DD-RSH-CAM+SOC predicts that the magnesium aluminum tin oxide MgAl2SnO6 (space group P-3m1) (in the MgGa2SnO6 lattice) has a computed smallest direct gap of 2.944 eV.

HSE06 predicts that ordered Mg0.25Cd0.75Te (space group P3m1) has a computed smallest direct gap of 1.829 eV.

vdW-DF2 predicts that ordered Sc0.25Al0.75N (space group Pm) has a computed smallest direct gap of 3.746 eV.

HSE06 predicts that RbBrCl2 (space group R-3m) (on the lattice of CsBrCl2) has a computed smallest direct gap of 4.089 eV.

HSE06 predicts that LiIBr2 (space group P6_3/mmc) (uniaxial strain ∥ [1-100]: +1%) has a computed smallest direct gap of 1.772 eV.

HSE06 gives ottemannite (ditin trisulfide) (uniaxial strain ∥ [010]: +0.5%) a computed smallest direct gap of 1.696 eV, an energy relative to the unstrained cell of 0.147 meV/atom and a uniaxial stress, positive in tension of 0.359 GPa.

M08-HX gives the calcium indium telluride CaIn2Te4 (space group I4/m) a computed smallest direct gap of 4.004 eV.

LDA predicts that AuPS2 (space group Cm) (uniaxial strain ∥ [001]: +0.8%) (remark: doubtful: the k-points may have missed a band edge, or a crossing of bands) has a computed smallest direct gap of 0.449 eV.

r2SCAN0 predicts that ordered Sc0.4Ga0.6N (space group Imm2) has a computed smallest direct gap of 4.673 eV.

HSE06 predicts that the sodium gold hafnium telluride NaAu3HfTe4 (space group P-43m) has a computed smallest direct gap of 1.646 eV.

HSE06 predicts that InAl3As2Sb2 (space group R3m) (+3% biaxial strain parallel to (0001)) has a computed smallest direct gap of 0.942 eV, an energy relative to the unstrained cell of 19.18 meV/atom and a mean in-plane stress, positive in tension of 3.566 GPa.

PBE0 gives In2Al4P3As3 (space group P3m1) (+1% biaxial strain parallel to (0001)) a computed smallest direct gap of 2.408 eV.

LAK gives elemental silicon (space group C2/m) (ε_biax = +4.5% in the (001) plane, all other strains zero) a computed smallest direct gap of 0.758 eV. As measured, unstrained Si (phase not stated) has a smallest direct gap of 3.4 eV (4.2 K, at the Γ point).

r2SCAN+D3(BJ)-ATM+SOC gives Ag2Sc2S3Se (space group C2) (+2% biaxial strain in the (001) plane) a computed smallest direct gap of 2.287 eV.

r2SCAN+D3(BJ) gives strontium dichloride (space group P-3m1) a computed smallest direct gap of 5.785 eV. In experiments on SrCl2 (Fm-3m), the band gap is 7.5 eV.

HSE12s predicts that the calcium aluminum selenide Ca3Al2Se6 (space group R3) has a computed smallest direct gap of 2.488 eV.